[PBEsol] Pt2Te (space group C2/m), Pd_Pt defect (8-fold site), substitution level 1/24: density of electronic states g(E) within roughly 0.4 eV on either side of the Fermi level = 0.467 states/eV per atom
[HSE06] LaRuFeSi2 (space group I-4m2), Zr substituting for La, 1 in 5: density of electronic states g(E) within roughly 0.4 eV on either side of the Fermi level = 0.396 states/eV per atom
[r²SCAN+D3(BJ)-ATM] Ta2WO6 (space group C2/m): density of electronic states g(E) within roughly 0.4 eV on either side of the Fermi level = 0.473 states/eV per atom
[rVV10] BiInSb2Te6 (space group P1), neutral V_Te defect (site 3 of 6), periodic cell with 30 atoms: density of electronic states g(E) within roughly 0.4 eV on either side of the Fermi level = 0.304 states/eV per atom
[LDA+SOC] SnW3Se8 (space group P-3m1): density of electronic states g(E) within roughly 0.4 eV on either side of the Fermi level = 0.570 states/eV per atom
[r²SCAN+rVV10] ScHfPd6 (space group P4/mmm), Co_Pd defect (next to 8 Pd and 4 Sc), substitution level 1/24 (remark: doubtful): density of electronic states g(E) within roughly 0.4 eV on either side of the Fermi level = 0.217 states/eV per atom
[r2SCAN] NiIn4 (space group R-3m): density of electronic states g(E) within roughly 0.4 eV on either side of the Fermi level = 0.451 states/eV per atom
[rev-vdW-DF2] Ta2Mo4BC3 (space group Amm2): density of electronic states g(E) within roughly 0.4 eV on either side of the Fermi level = 0.537 states/eV per atom
[LDA] Ni7Sn8 (space group P2/m), neutral Ni_Sn defect (next to 7 Ni), periodic cell with 30 atoms: density of electronic states g(E) within roughly 0.4 eV on either side of the Fermi level = 0.582 states/eV per atom
[rMS-RPBEl] Hf3Ru4Al (space group R-3m), neutral Al_Hf defect (14-fold site), periodic cell with 32 atoms: density of electronic states g(E) within roughly 0.4 eV on either side of the Fermi level = 0.452 states/eV per atom
[r²SCAN+SOC] NbAuAl (space group I4mm), neutral V_Nb defect, periodic cell with 27 atoms: density of electronic states g(E) within roughly 0.4 eV on either side of the Fermi level = 0.417 states/eV per atom
[HSE06] Sc6OsTe2 (space group P-62m): density of electronic states g(E) within roughly 0.4 eV on either side of the Fermi level = 0.675 states/eV per atom